Calculated properties

Formula	Symmetry	Method	Result	experiment
ThAgCsS3	Cmcm	HSE06	theoretical band gap 3.3 eV	-
SnSr4S5	I4	r²SCAN+rVV10	shear modulus 31.1 GPa; Young's modulus 77.8 GPa; Poisson ratio 0.25; density 3.88 g/cm³; hydrostatic bulk modulus 51.7 GPa; universal anisotropy index 0.99	-
FeV3Zr2	R-3m	r²SCAN	net magnetic moment 0.2 μB/atom	-
ReMgLaO6	P312	r²SCAN shifted to the HSE06 gap	refractive index at long wavelengths 2.21; electronic permittivity 4.90; refractive index at 589 nm 2.33; birefringence at long wavelengths 0.023; birefringence at 589 nm 0.034; Abbe number 14	-
Sc4SeS3	P6_3/mmc	r²SCAN	formation energy -2.1 eV/atom	-
ZrGaGe	Cmcm	r²SCAN	elastic constant (C44) 68.0 GPa; elastic constant (C55) 125 GPa; elastic constant (C66) 82.4 GPa	-
Sr2Si2O5(OH)2·H2O	Fdd2	HSE06	theoretical least direct gap 6.80 eV; theoretical band gap with spin-orbit coupling 6.80 eV	-
Er2SrS4	Pnma	r²SCAN	shear modulus 36.9 GPa; Young's modulus 93.7 GPa; Poisson ratio 0.27; density 5.43 g/cm³; hydrostatic bulk modulus 66.9 GPa; universal anisotropy index 0.18	density 5.47 g/cm³ (CaFe2O4 type, X-ray density)
Al3Y5La	P-62m	r²SCAN	net magnetic moment 0.2 μB/atom	-
(NH4)2Cu(PO3F)2·2H2O	C2/m	r²SCAN+rVV10	theoretical least direct gap 1.26 eV	-
ScMgPt2Al2	P-3m1	r²SCAN	formation energy -1.0 eV/atom	-
Zn17HfCa	R3m	r²SCAN	nearest neighbours (Zn–Zn) 2.49 Å; nearest neighbours (Hf–Zn) 2.93 Å; nearest neighbours (Ca–Zn) 3.10 Å	-
Y4GeSeS2	P2/m	r²SCAN	interband ε2 (3 eV) 6.5; interband ε2 (5 eV) 5.6	-
Sn4Te3Se	P2/c	HSE06	theoretical band gap 0.0 eV	-
Cs3RbCu2As2	Pm	r²SCAN	r2SCAN gap without the coupling 1.02 eV	-
K2Cs2SI2	I4/mmm	r²SCAN+rVV10 shifted to the HSE06 gap	refractive index at long wavelengths 1.72; electronic permittivity 2.94; refractive index at 589 nm 1.77; birefringence at long wavelengths 0.060; birefringence at 589 nm 0.076; onset of direct absorption at 1 per μm 2.75 eV	-